First-principles data

According to HSE06-D3(BJ)//r2SCAN+rVV10, a neutral Zn atom on In's site in clean InP(001)-2×4 with mixed dimers (2.77 nm² cell) (remark: r2SCAN+rVV10 missed its lab check; includes a rearrangement of the surface) has a segregation energy from the sixth atomic layer to the second atomic layer (a fourfold site next to one cation) (negative if favourable) of -0.04 eV. At the rev-vdW-DF2//r2SCAN+rVV10 level, a neutral Be atom on In's site in InP (001) (clean, 2x4 mixed-dimer reconstruction) (A = 2.77 nm² per surface cell) (remark: r2SCAN+rVV10 missed its lab check; includes a rearrangement of the surface) shows a segregation energy from the sixth atomic layer to the second atomic layer (a fourfold site next to one cation) (negative if favourable) of 0.22 eV.